{"formula": "interstitial F atom beneath the Rh(100) surface", "case": "10.4 F/nm² adlayer (6 per cell), weakest-bound atom placed in its most stable position at most 2.15 Å beneath the surface, all others adsorbed", "xc": "rev-vdW-DF2", "remark": "this method missed its lab check on pure metals; metastable, as a structure with another adatom moved lies lower", "energy relative to F on the surface [eV]": 2.67}
{"formula": "hydroxylated wurtzite ZnO(0001), with 5.6 bridging OH per nm²", "case": "reaction O-GaMe2* + H2O → O-GaMe(OH)* + CH4 (co-reactant's ligand exchange; following O-H* + GaMe3 → O-GaMe2* + CH4; the grafted Ga is bonded to one O and one OH of the surface), 1.08 nm² cell", "xc": "ωB97M-V//r2SCAN+rVV10", "remark": "r2SCAN+rVV10 missed its lab check on barriers; the barrier may be largely the molecule's release from another site; the polar slab has an unscreened field", "activation barrier (largest rise from a minimum to a saddle) [eV]": 1.28, "transition-state energy (relative to the separated reactants) [eV]": 0.14, "reverse barrier (largest rise from a minimum to a saddle) [eV]": 1.65}
{"formula": "the aqueous cleavage of the Si-N bond of SiF3-NHSi(OH)3 (a cluster model of silicon nitride) by water (helped by H3PO4)", "case": "3 further explicit waters, etchant at 1 mol/L, a second alternative to the lowest path found, associative path", "xc": "ωB97M-V/SMD//B3LYP-D4", "remark": "this method missed its lab check; ωB97M-V's Si-N barriers are far below those from measured etch rates", "Gibbs energy barrier at 25 °C (largest rise from the reactants or any minimum reached first) [kJ/mol]": 68.8}
{"formula": "4H-SiC", "sg": "P63mc", "case": "(Ga_Si + V_C) complex, 4H polytype, charge 0, spin 1/2, on the hexagonal site of Si and the quasi-cubic site of C, about Cs symmetry, nucleus: Ga with 3 C at 1.98 to 2.00 Å, part of the defect, 3.11 Å from the atom with the most spin", "xc": "PBEsol on HSE06 geometries", "quadrupole coupling eQVzz/h of ⁶⁹Ga [MHz]": 73.6, "net spin on the atom (in its Voronoi cell) [electrons]": 0.021}
{"formula": "amorphous Ga-Zn-O with Ga:Zn = 1:2", "case": "Ga atom (bonded to 4 O; 3.62 Å from the defect) at interstitial H (charge -1; as H on metal; nearest metals Zn at 1.7 Å, Ga at 1.7 Å, Zn at 2.7 Å, Zn at 3.0 Å and Zn at 3.1 Å)", "xc": "LAK on r2SCAN geometries", "remark": "such values missed their lab check; a learned potential made the glass; usually not the lowest form at this charge", "quadrupole coupling C_Q of ⁷¹Ga [MHz]": 14.5}
{"formula": "β-Si3N4(0001) with 6.0 NH2 and 6.0 NH per nm²", "case": "surface N atom (bonded to 2 H and Si, and to Ti of the adsorbate; donating an H bond to N; level with the adsorbate-free surface's top heavy atom) beside intact adsorbed Ti(OMe)4, coverage 0.67 per nm²", "xc": "r2SCAN ΔSCF on r2SCAN+rVV10 geometries", "remark": "its lab check passed, but had no case like this", "core-level N 1s binding energy (from the vacuum level of the adsorbate-free surface, calibrated to one measured line) [eV]": 402.34, "core-level N 1s binding-energy shift (relative to the substrate's own line) [eV]": 1.92, "initial-state part of the N 1s shift (relative to the substrate's own line) [eV]": 1.24, "final-state (screening) part of the N 1s shift (relative to the substrate's own line) [eV]": 0.68}
{"formula": "Ni3 Si1", "sg": "Pm-3m", "case": "Re impurity, element-rich limits at μi = μi(pure element) or where a vacancy formation energy reaches zero, other compounds neglected", "xc": "PBEsol on r2SCAN geometries", "remark": "not checked against measurements", "equilibrium activation energy of diffusion as an interstitial, from its most stable site (Ni-rich) [eV]": 6.07, "equilibrium activation energy of diffusion as an interstitial, from its most stable site (Si-rich) [eV]": 5.40}
{"formula": "the gas-phase dissociative ionization e⁻ + Pt(NH2)(acac) → Pt(NH2) + acac⁺ (rearranged) + 2 e⁻", "case": "acac: acetylacetonato", "xc": "ωB97M-V//ωB97X-D3(BJ)", "remark": "not checked against measurements", "thermochemical threshold energy at 0 K [eV]": 11.79}
{"formula": "zinc-blende-structure ZnS(110), clean", "case": "etch step CH3Cl(g) → CH3 (on 1 S) + Cl (on 1 Zn) (CH3Cl breaking its C-Cl bond), 1.22 nm² surface cell", "xc": "transition-state theory on rev-vdW-DF2//r2SCAN+rVV10", "remark": "not checked against measurements", "log10 of the rate of crossing the barrier in s⁻¹ (from the gas at 1 Torr, per free site, 25 °C)": -6.6, "log10 of the rate of crossing the barrier in s⁻¹ (from the gas at 1 Torr, per free site, 250 °C)": -3.0, "log10 of the rate of crossing the barrier in s⁻¹ (from the gas at 1 Torr, per free site, 600 °C)": -0.9, "log10 of the rate constant of crossing the barrier in s⁻¹ (from the adsorbed state, 25 °C)": -3.7, "log10 of the rate constant of crossing the barrier in s⁻¹ (from the adsorbed state, 250 °C)": 3.0, "log10 of the rate constant of crossing the barrier in s⁻¹ (from the adsorbed state, 600 °C)": 6.6}
{"formula": "corundum (Al2O3)", "case": "Li_Al center, M_tot = 2 μ_B at q = +2, M_tot = 1 μ_B at q = +1", "xc": "HSE06", "remark": "from an extrapolated curve; such values missed their lab check", "relaxation energy (charge +2, from the geometry of charge +1) [eV]": 1.22, "Huang Rhys factor (charge +2, from the geometry of charge +1)": 18}
{"formula": "Al1 N1", "case": "(Ca_Al + Zn_Al) complex, ground-state configuration in each charge state", "xc": "HSE06", "remark": "the spin is unsure; not checked against measurements", "change in formation energy at a hydrostatic volume change of -1.5% (charge +1, Fermi level at the valence band top) [meV]": 317, "change in formation energy at a hydrostatic volume change of +1.5% (charge +1, Fermi level at the valence band top) [meV]": -313, "change in formation energy at -2% biaxial strain in the (001) plane (charge +1, Fermi level at the valence band top) [meV]": 548, "change in formation energy at +2% biaxial strain in the (001) plane (charge +1, Fermi level at the valence band top) [meV]": -623, "change in formation energy at -1% strain under uniaxial stress along [100] in the most favourable orientation (charge +1, Fermi level at the valence band top) [meV]": 92, "change in formation energy at +1% strain under uniaxial stress along [100] in the most favourable orientation (charge +1, Fermi level at the valence band top) [meV]": -110}
{"formula": "hexagonal La2O3", "sg": "P-3m1", "case": "Cu_La center, charge +1, spin 1/2, about C1 symmetry, nucleus: La with 7 O at 2.34 to 2.82 Å, 2.73 Å from the atom with the most spin", "xc": "r2SCAN on HSE06 geometries", "remark": "a lower, rearranged state exists", "net spin on the atom (in its Voronoi cell) [electrons]": -0.006}
{"formula": "GaN(0001) with an Cl to top-Ga ratio of 3:4", "case": "one impact of a neutral 25 eV Ar atom, incident normally, aim point 0.1 Å from the uppermost atom, Cl, path passing Cl 2.1 Å above the top at 0.13 Å and Ga at the top at 0.40 Å, slab at 0 K", "xc": "r2SCAN molecular dynamics", "remark": "not checked against measurements; one trajectory, not a mean", "exit angle of the reflected Ar (from the normal) [degrees]": 30, "scattering angle of the reflected Ar (from its incident direction) [degrees]": 150}
{"formula": "CoCp(CO)2 adsorbed on Si-terminated CoSi2(111) precovered with 8.1 Cl per nm²", "case": "surface cell area 1.49 nm²", "xc": "r2SCAN+rVV10//rev-vdW-DF2", "remark": "the same calculation in rev-vdW-DF2 missed its lab check on clean surfaces; the surface itself rearranges; it binds differently on the clean surface", "change in adsorption energy from the clean surface (positive if weaker) [eV]": 1.08}
{"formula": "single Sr atom on freestanding 1T-ZrS2 monolayer with one S vacancy in the top S layer", "case": "as adsorbed, bottom-side approach", "xc": "r2SCAN+rVV10", "remark": "this method missed its lab check", "height above the sheet's mid-plane [Å]": -3.17}
{"formula": "Al2 Cu1 (001) surface", "sg": "I4/mcm", "case": "C16 structure, 16.8 Å slab, relaxed in the 1×1 cell, cut between atomic planes 1.20 Å apart, with Cu outermost on one side and Al on the other, on the side cut with Cu outermost, for the Cu atom 0.08 Å below the outermost atom", "xc": "r2SCAN", "outward displacement from the bulk site [Å]": 0.13, "lateral displacement from the bulk site [Å]": 0.05, "Bader charge [e]": -1.24, "shortest Cu-Al distance [Å]": 2.4}
{"formula": "Al3 Ga1 P4", "sg": "P-43m", "case": "Bi_Ga center, alloy with an ordered atomic arrangement", "xc": "G0W0@r2SCAN + r2SCAN relaxation energies", "remark": "spin-orbit coupling matters here, and is left out; not converged with the cell's size; not checked against measurements", "transition level above valence band (+2/+1) [eV]": 0.71, "transition level above valence band (+1/0) [eV]": 1.29}
{"formula": "hydroxylated (-111) face of monoclinic-phase HfO2 bearing 2.3 terminal and 2.3 bridging OH groups per square nanometer", "case": "surface Hf atom (bonded to 6 O, and to O of the adsorbate; 1.6 Å below the adsorbate-free surface's top heavy atom; one of 3 alike) beside intact adsorbed Co(CO)3(NO), adsorbate coverage of 0.76 per nm²", "xc": "r2SCAN on r2SCAN+rVV10 geometries", "remark": "a bond of the surface opens", "Bader charge of Hf (ground state) [e]": 2.66, "Bader charge of Hf (with the core hole, counting its charge) [e]": 2.78, "range of the initial-state Hf 4f7/2 shifts over the like atoms (highest less lowest) [eV]": 0.14}
{"formula": "AlOF (amorphous)", "case": "ligand transfer F* + Ga(CH3)3 → CH3* + GaF(CH3)2, which hands CH3 to a top Al atom (originally bonded to 4 F and 2 O), 1.39 nm² surface cell", "xc": "r2SCAN+rVV10", "remark": "one site of one small amorphous model; the starting site has a lower form", "zero-point correction to the activation barrier (from the adsorbed state) [eV]": -0.01, "zero-point correction to the transition-state energy (relative to the separated reactants) [eV]": 0.01, "zero-point correction to the adsorption energy before reaction [eV]": 0.01}
{"formula": "bare Ge(100) p(2×2) surface with tilted dimers", "case": "surface Ge atom (bonded to 3 Ge, and to Ge of the adsorbate; 0.4 Å below the adsorbate-free surface's top heavy atom) beside reacted GeCl4 (split into Cl2Ge (on Ge) and 2 × Cl (on Ge)), adsorbate coverage of 0.78 per nm²", "xc": "r2SCAN+rVV10", "remark": "other products may be lower", "shortest bond length Ge-Ge [Å]": 2.43, "longest bond length Ge-Ge [Å]": 2.49, "bond length Ge-Ge (to the adsorbate) [Å]": 2.55}
{"formula": "cubic diamond (C)", "case": "(Mg_C + V_C) complex, charge -3, spin 1/2, about Ci symmetry, nucleus: Mg with 6 C at 2.05 to 2.07 Å, part of the defect, 2.06 Å from the atom with the most spin", "xc": "DD-PBE0 on HSE06 geometries", "remark": "the isotropic part lacks core polarization", "isotropic ²⁵Mg hyperfine coupling a [MHz]": 8.33, "axial ²⁵Mg hyperfine coupling b (A∥ = a + 2b) [MHz]": -0.22}
{"formula": "gaseous Ni(CO)3(py)", "case": "name: tricarbonyl(pyridine)nickel", "xc": "G0W0@ωB97X-D3(BJ)//ωB97X-D3(BJ)", "remark": "not checked against measurements", "binding energy of occupied level 19 (counted from the highest, with levels of like energy grouped) [eV]": 21.2, "binding energy of occupied level 20 (counted from the highest, with levels of like energy grouped) [eV]": 24.8, "binding energy of occupied level 21 (counted from the highest, with levels of like energy grouped) [eV]": 25.9, "binding energy of occupied level 22 (counted from the highest, with levels of like energy grouped) [eV]": 29.8, "binding energy of occupied level 23 (counted from the highest, with levels of like energy grouped) [eV]": 34.2}
{"formula": "H3PO4-induced splitting of the Si–N bond in a water-solvated silicon nitride cluster (Si(NH2)3-NH2)", "case": "no further explicit solvent waters, etchant at 1 M, associative pathway", "xc": "ωB97M-V/C-PCM//B3LYP-D4", "remark": "this method missed its lab check", "Gibbs energy of the reactant complex relative to the separated reactants (25 °C) [kJ/mol]": -15.3, "Gibbs energy of the first transition state relative to the separated reactants (Si-O forms and H transfer, 25 °C) [kJ/mol]": 1.7, "Gibbs energy of the intermediate relative to the separated reactants (adduct, 25 °C) [kJ/mol]": -77.4, "Gibbs energy of the second transition state relative to the separated reactants (Si-N breaks, 25 °C) [kJ/mol]": -51.2, "Gibbs energy of the product complex relative to the separated reactants (25 °C) [kJ/mol]": -91.1}
{"formula": "gaseous MnO(OH)", "case": "name: hydroxooxomanganese", "xc": "G0W0@ωB97X-D3(BJ)//ωB97X-D3(BJ)", "remark": "not checked against measurements; spin-contaminated", "binding energy of occupied level 1 (counted from the highest, with levels of like energy grouped) [eV]": 10.1, "binding energy of occupied level 2 (counted from the highest, with levels of like energy grouped) [eV]": 10.5, "binding energy of occupied level 3 (counted from the highest, with levels of like energy grouped) [eV]": 10.9, "binding energy of occupied level 4 (counted from the highest, with levels of like energy grouped) [eV]": 11.6, "binding energy of occupied level 5 (counted from the highest, with levels of like energy grouped) [eV]": 11.9, "binding energy of occupied level 6 (counted from the highest, with levels of like energy grouped) [eV]": 12.8}
{"formula": "cleavage of the Si–Ge bond by aqueous OH⁻ in the SiH2F-GeH3 cluster model of SiGe", "case": "3 additional explicit water molecules, 1 M etchant, associative mechanism", "xc": "DLPNO-CCSD(T)/CBS//B3LYP-D4 plus ωB97M-V/SMD solvation", "remark": "this method missed its lab check; rough, as its top isn't a saddle; ωB97M-V's barriers for Ge and SiGe are far above those from measured etch rates", "Gibbs energy barrier at 25 °C (largest rise from the reactants or any minimum reached first) [kJ/mol]": 32.4, "log10 of the Eyring rate per bond in s⁻¹ (25 °C, 1 mol/L of etchant)": 7.1}
{"formula": "freestanding Hf0.5Zr0.5O2 membrane with (101) faces and 8 cation layers, derived from the polar oIII polymorph (Pca2_1)", "case": "spontaneous polarization along c, Hf/Zr/Hf/Zr plane sequence, top and bottom surfaces each with 1 HF added per 37 Å²", "xc": "r2SCAN+rVV10", "remark": "not checked against measurements; it may have no barrier to the lower form; only metastable", "spacing between cation layers 7 and 8 (counted from the polarization's positive face) [Å]": 1.686}
{"formula": "CF3C(O)2CHC(CF3)O* → CF3C(O)2CC(CF3)O* + H* on Ir(100)", "xc": "harmonic transition-state theory on optB88-vdW//rev-vdW-DF2", "remark": "the same calculation in rev-vdW-DF2 missed its lab check on barriers", "log10 of the forward rate constant in s⁻¹ (200 °C)": 7.0, "log10 of the forward rate constant in s⁻¹ (300 °C)": 8.1, "log10 of the forward rate constant in s⁻¹ (400 °C)": 8.8, "log10 of the backward rate constant in s⁻¹ (300 °C, per site at unit coverages)": 5.8}
{"formula": "amorphous SiOₓ with x = 1.5 (modelled as Si44O66)", "case": "one He atom, at one cell's bottleneck, in a ring of 7 Si and 6 O atoms, centred 2.16 Å from the nearest atom of the undisturbed glass, closest contact He to O 2.34 Å", "xc": "transition-state theory on r2SCAN+rVV10", "remark": "not checked against measurements; the glass is a bond-switching model; uncertain by an order of magnitude or more; a real film may be far more permeable", "log10 of the permeability in mol/(m s Pa) (that cell's, dilute gas, 25 °C)": -19.0, "log10 of the permeability in mol/(m s Pa) (that cell's, dilute gas, 200 °C)": -16.9, "log10 of the permeability in mol/(m s Pa) (that cell's, dilute gas, 400 °C)": -15.8, "log10 of the permeability in mol/(m s Pa) (that cell's, dilute gas, 900 °C)": -14.7}
{"formula": "amorphous In-Ga-O with In:Ga = 2:1", "case": "O atom (bonded to 3 In and 1 Ga; to 2 In and 1 Ga without the defect; 2.89 Å from the defect) at an O vacancy (charge 0; the missing O was bonded to 4 In; nearest metals In at 1.7 Å, In at 1.9 Å, In at 2.3 Å, In at 2.4 Å and Ga at 3.5 Å)", "xc": "HSE06 on r2SCAN geometries", "remark": "such values missed their lab check; a learned potential made the glass; it may ionize in a larger cell", "quadrupole coupling C_Q of ¹⁷O [MHz]": 2.66}
{"formula": "Ga2O3 in the amorphous state", "case": "Ga atom (bonded to 4 O; 3.65 Å from the defect) at an O vacancy (charge 0; the missing O was bonded to 3 Ga; nearest metals Ga at 1.4 Å, Ga at 1.7 Å, Ga at 2.3 Å, Ga at 3.3 Å and Ga at 3.4 Å)", "xc": "LAK on r2SCAN geometries", "remark": "such values missed their lab check; a learned potential made the glass; includes a lasting rearrangement of the glass", "quadrupole coupling C_Q of ⁷¹Ga [MHz]": -13.8}
{"formula": "reaction iPr-amd* → CH3CH(CH3)NC(CH3)NC(CH3)CH3* + H* on Al-terminated Ni2Al3(10-11)", "case": "iPr-amd: N,N'-diisopropylacetamidinate", "xc": "rev-vdW-DF2", "remark": "not checked against measurements", "reaction energy (each species adsorbed separately) [eV]": -0.14}
{"formula": "2H-MoSe2", "case": "Sc_Mo center", "xc": "HSE06", "remark": "not checked against measurements", "zero phonon line (electron capture at charge 0) [eV]": 1.13, "relaxation energy (electron capture at charge 0) [eV]": 0.04, "emission peak if radiative (electron capture at charge 0) [eV]": 1.09, "emission width at 300 K (electron capture at charge 0) [eV]": 0.10}